First-principles data

* MgZn<sub>2</sub>Se<sub>3</sub> (magnesium zinc selenide) in Imm2: r2SCAN+D3(BJ)-ATM effective mass of electrons 0.16 m_0
* LiBaInSb<sub>2</sub> (lithium barium indium antimonide) in I-4m2: DFT-r2SCAN effective mass of electrons 0.23 m_0
* NaBi<sub>2</sub>TaO<sub>6</sub> (sodium bismuth tantalum oxide) in R3: DFT-r2SCAN effective mass of electrons 0.99 m_0
* Li-Y-Au-Ga compound LiYAuGa in F-43m: MS-B86bl effective mass of electrons 0.56 m_0
* ordered AlP<sub>0.6</sub>As<sub>0.4</sub> in Imm2: DFT-r2SCAN (remark: doubtful) effective mass of electrons 0.32 m_0
* Cs2Li2SSe in P4mm: MGGAC (remark: doubtful) effective mass of electrons 0.63 m_0
* K<sub>2</sub>NaN<sub>9</sub> (potassium sodium nitride) in C2/m: AM05 effective mass of electrons 1.59 m_0
* Ca<sub>4</sub>BiS<sub>2</sub>Br in I4/mmm: DFT-PBEsol (remark: doubtful) effective mass of electrons 0.35 m_0
* BaSrC2O6 in Pm: DFT (LDA) effective mass of electrons 1.30 m_0
* GaAl<sub>2</sub>Te<sub>3</sub> (gallium aluminum telluride) in C2/m: HSE06+D3(BJ) (remark: doubtful) effective mass of electrons 0.36 m_0
* Zn<sub>3</sub>InAlSeS<sub>5</sub> in R3: DFT-r2SCAN effective mass of electrons 0.25 m_0
* K<sub>3</sub>F<sub>2</sub>Br in Immm: DFT-r2SCAN effective mass of electrons 0.48 m_0
* Be<sub>2</sub>Si<sub>2</sub>PSb<sub>3</sub> in C2: rVV10 effective mass of electrons 0.36 m_0
* Zn<sub>5</sub>OSe<sub>4</sub> in I-4m2: DFT-r2SCAN effective mass of electrons 0.13 m_0
* Al<sub>3</sub>AsSb<sub>2</sub> in P3m1: DFT-r2SCAN effective mass of electrons 0.13 m_0
* K<sub>2</sub>AlH<sub>5</sub> (potassium aluminum hydride) in P4/mmm: DFT-r2SCAN effective mass of electrons 0.50 m_0
* Na<sub>4</sub>Ba<sub>3</sub>SrAs<sub>4</sub> (sodium barium strontium arsenide) in P-43m: DFT-r2SCAN effective mass of electrons 0.22 m_0
* Ac<sub>2</sub>NTeI in C2/m: r2SCAN+D3(BJ) effective mass of electrons 0.38 m_0
* BaCa<sub>2</sub>O<sub>3</sub> (barium calcium oxide) in Immm: DFT-r2SCAN (remark: doubtful) effective mass of electrons 0.53 m_0
* Sc<sub>2</sub>GeS<sub>4</sub> in C2/m: DFT-PBEsol (remark: doubtful) effective mass of electrons 0.76 m_0
* H<sub>4</sub>SnP<sub>2</sub>F<sub>2</sub> in C2/m: r2SCAN+D3(BJ) effective mass of electrons 0.30 m_0
* InGaS<sub>3</sub> (indium gallium sulfide) in P2<sub>1</sub>/m: MVS effective mass of electrons 0.49 m_0
* Y3Ga2InN6 in C2/m: TM (remark: doubtful: the gap is so narrow that the bands may be inverted) effective mass of electrons 0.09 m_0
* GaAl<sub>2</sub>SbP<sub>2</sub> in Cm: DFT-PBEsol (remark: doubtful) effective mass of electrons 0.34 m_0